FeCoNi (Pnma), (001) surface, 3.7 Å film / DFT-PBEsol / density of states within about 0.2 eV of the Fermi level 1.414 states/eV per atom / spin polarisation near the Fermi level -78.97 % / largest spin moment on one atom 2.981 μB
MgAu$_{8}$Ga$_{2}$ (100) (C2/m, #12), 14.2 Å film / DFT-HSE06 / density of states within about 0.2 eV of the Fermi level 0.210 states/eV per atom
YCu$_{3}$Ga$_{2}$ (10-10) (P6$_{3}$/mmc, #194), 3.5 Å film / DFT-PBEsol / density of states within about 0.2 eV of the Fermi level 0.624 states/eV per atom
LaAuIn, (001) slab, about 12 Å thick (on the ordered crystal's own axes) / DFT-r2SCAN / density of states within about 0.2 eV of the Fermi level 0.654 states/eV per atom
TaNi$_{2}$Al (110) (Fm-3m, #225), 6.3 Å film / MGGAC / density of states within about 0.2 eV of the Fermi level 0.863 states/eV per atom
YbRu$_{2}$Si$_{2}$, (100) slab, about 8 Å thick / DFT (LDA) / density of states within about 0.2 eV of the Fermi level 0.589 states/eV per atom
MgLaIrGe$_{2}$ (100) (I-4m2, #119), 8.3 Å film / DFT-PBEsol / density of states within about 0.2 eV of the Fermi level 0.644 states/eV per atom
Ni2Zr3Ge4 (C2/m) / r²SCAN+rVV10 / density of states within about 0.2 eV of the Fermi level 0.472 states/eV per atom
SrSc$_{2}$In$_{3}$ (101) (P4/mmm, #123), 3.5 Å film / DFT-HSE06 / density of states within about 0.2 eV of the Fermi level 1.025 states/eV per atom
V4Mo (R-3m), (0001) surface, 13.0 Å film / DFT-r2SCAN / density of states within about 0.2 eV of the Fermi level 1.500 states/eV per atom
SrAg3Ga (I4mm), (100) surface, 7.0 Å film / DFT-HSE06 / density of states within about 0.2 eV of the Fermi level 0.453 states/eV per atom
ScSnTe (P4/nmm), (101) surface, 11.1 Å film / r²SCAN+SOC (remark: doubtful) / density of states within about 0.2 eV of the Fermi level 0.368 states/eV per atom
ScNiSn (F-43m, #216) / DFT-r2SCAN / density of states within about 0.2 eV of the Fermi level 0.981 states/eV per atom / mean Fermi velocity 3.134 10⁵ m/s
Ba5RhAu2 (Pbam), (100) surface, 9.0 Å film / HISS / density of states within about 0.2 eV of the Fermi level 0.692 states/eV per atom
TiPt$_{2}$Cu (110) (P4/mmm, #123), 4.6 Å film / r²SCAN+SOC / density of states within about 0.2 eV of the Fermi level 0.388 states/eV per atom
Y$_{5}$Ru$_{4}$Ni (110) (P4/mmm, #123), 9.5 Å film / r²SCAN+rVV10 (remark: doubtful) / density of states within about 0.2 eV of the Fermi level 0.880 states/eV per atom
Ta$_{5}$Ga$_{3}$ (100) (I4/mcm, #140), 10.2 Å film / DFT-HSE06 / density of states within about 0.2 eV of the Fermi level 0.524 states/eV per atom
Nb$_{4}$NiP (101) (P4/mcc, #124), 3.8 Å film / DFT-r2SCAN / density of states within about 0.2 eV of the Fermi level 0.892 states/eV per atom
Ta$_{4}$Mo (R-3m, #166) / r²SCAN+rVV10 / density of states within about 0.2 eV of the Fermi level 1.038 states/eV per atom
Ge$_{6}$SiC (11-20) (R3m, #160), 5.7 Å film / DFT-HSE06 / density of states within about 0.2 eV of the Fermi level 0.227 states/eV per atom
NaZrS2 (R-3m), (11-20) surface, 9.1 Å film / r²SCAN+SOC / density of states within about 0.2 eV of the Fermi level 0.257 states/eV per atom
Sr$_{3}$AgIn (Cmcm, #63) / GAM / density of states within about 0.2 eV of the Fermi level 0.928 states/eV per atom
Sc$_{4}$RhPd$_{3}$ (P4/mmm, #123) / r²SCAN+SOC / density of states within about 0.2 eV of the Fermi level 0.533 states/eV per atom
MnFe$_{2}$Ni (11-20) (P-6m2, #187), 3.7 Å film / DFT-r2SCAN / density of states within about 0.2 eV of the Fermi level 0.565 states/eV per atom / spin polarisation near the Fermi level -56.01 % / largest spin moment on one atom 4.134 μB